Simulation summary

Crystal  Symmetry  Functional  NbFeSb–VFeSb mixing energy (F4̄3m endmembers as reference) [meV atom⁻¹]
Fe₂VNbSb₂  P4̄m2  PBEsol+U  9.109